First-principles data

Crystal & Space group & System & Theory & Result \\
\hline
GaAuTe2 & #1 & -1% (001) biaxial strain & r²SCAN+D3(BJ) & longest distance from Au to its first shell of neighbours 3.601 Å \\
AuNa4IBrCl & #10 & -0.8% axial strain in the [001] direction & DFT (r2SCAN) & longest distance from Au to its first shell of neighbours 3.030 Å; mean transverse strain 0.239 % \\